{"compound": "bare Nb(110)", "system": "ordered monolayer of the thiol C6H6S (R-SH → RS* + ½ H2, R = phenyl), 5.21 molecules per nm², 2 per cell", "method": "BEEF-vdW on rev-vdW-DF2 geometries", "remark": "this kind of calculation missed its lab check; such changes were mostly too negative", "ΔΦ [eV]": -1.82}
{"compound": "clean Ti(0001) single-crystal surface", "system": "ordered monolayer of the thiol C4H10S (R-SH → RS* + ½ H2, R = butyl), 4.49 molecules per square nanometre, with 1 in the computational cell", "method": "BEEF-vdW on rev-vdW-DF2 geometries", "remark": "this kind of calculation missed its lab check; r2SCAN+rVV10's magnetism here may be an artefact; such changes were mostly too negative; without spin, though the layer may be magnetic", "ΔΦ [eV]": -1.83}